1. La3Al5O12 garnet, S_{i} defect: the study of a defect (r²SCAN, against HSE06's band edges) ΔHf of the defect at EF = E_VBM + Eg/2 in its most favorable growth limit 4.58 eV, ΔEf of the interstitial (EF at mid-gap, μ of the pure element) 4.52 eV
2. AgAu5 (C2/m, no. 12): r²SCAN shear elastic modulus 23 GPa, modulus of elasticity 66 GPa